crystal & system & functional & shortest Al–Ni bond [angstrom] & length of the longest aluminum–nickel bond [angstrom] & shortest Al–Al bond length [angstrom] & longest Al–Al bond length [angstrom] & substrate–adsorbate bond distance d(Al–F) [angstrom] \\
\hline
bare NiAl(110) surface & surface Al atom (bonded to 6 Ni and 2 Al, and to F of the adsorbate; 0.2 Å above the adsorbate-free surface's top heavy atom; one of 2 alike) beside intact adsorbed TiF4, areal coverage of 1.08 per square nanometer & r²SCAN+rVV10 & 2.49 & 2.68 & 2.84 & 2.94 & 1.84 \\